DFT results

* Cl2 O2 S1 (space group #43): DFT-HSE06 calculated minimum direct band gap 5.24 eV
* CaMgZn2O4 (space group Cmc21): DFT-HSE06 calculated minimum direct band gap 3.72 eV
* B1 F7 S1 (space group #62): DFT-HSE06 calculated minimum direct band gap 7.33 eV
* In1 S4 Sb1 (space group #10): DFT-HSE06 calculated minimum direct band gap 1.48 eV
* TaNbSiTe4 (space group P21): DFT-HSE06 calculated minimum direct band gap 0.53 eV
* NaGa3N3H (space group P3m1): DFT-HSE06 calculated minimum direct band gap 2.70 eV, mass density 4.90 g/cm3, energy above the lowest-energy combination of other phases 45 meV per atom
* C2 Cd1 N4 Zn1 (space group #24): DFT-HSE06 calculated minimum direct band gap 4.51 eV, mass density 3.52 g/cm3, energy above the lowest-energy combination of other phases 53 meV per atom
* B3 O6 Y1 (space group #9), non-spin-polarized: DFT-HSE06 calculated minimum direct band gap 7.11 eV, mass density 4.32 g/cm3
* TcTeSe (space group F-43m): DFT-HSE06 calculated minimum direct band gap 0.63 eV
* TcGa2Sn (space group P-421m): DFT-HSE06 calculated minimum direct band gap 0.71 eV
* As1 Pt1 Sb1 (space group #198): DFT-HSE06 calculated minimum direct band gap 0.79 eV
* LiScTi2O6 (space group R3): DFT-HSE06 calculated minimum direct band gap 5.28 eV